First-principles data

HSE06 predicts that a Zr atom (bonded to 6 O at 2.03 to 2.28 Å and 1 H at 2.05 Å; bonded to the added H; 5.0 Å into the amorphous Hf0.5Zr0.5O2 from the SiO2/Hf0.5Zr0.5O2 interface nearest the channel's upper face) at interstitial H (charge -1; 4.7 Å into the amorphous Hf0.5Zr0.5O2 from the SiO2/Hf0.5Zr0.5O2 interface nearest the channel's lower face) in a stack of Hf$_{0.5}$Zr$_{0.5}$O$_{2}$ on SiO$_{2}$/Si(001) (remark: one small model of the interface) has an intrinsic-atomic-orbital (IAO) charge of Zr (ground state) of 1.54 e.